Computed values

Crystal, Symmetry, Case, Theory, Result, measured
Ir2Co3, I4/mmm, -, PBEsol, unit-cell parameter a 2.635 angstrom; c 17.29 angstrom; density 15.53 g/cm^3; average nearest-neighbour interatomic distance 2.495 angstrom; minimum atomic pair distance r_min 2.435 angstrom, -
ZrSn4S2Se8, P3m1, -, r2SCAN+D3(BJ), unit-cell parameter a 3.788 angstrom; c 30.81 angstrom, -
Ag3NO3Se, R3c, "Sn substituting for Ag, 1 in 12", r²SCAN, unit-cell parameter a 8.568 angstrom; c 11.29 angstrom; average nearest-neighbor distance at the 2-coordinate dopant site 2.307 angstrom; ΔV_atom/V_atom 1.329 %, -
LaAl4, I4/mmm, -, r²SCAN, unit-cell parameter a 4.352 angstrom; c 11.20 angstrom, a = 4.43 Å (BaAl4 type)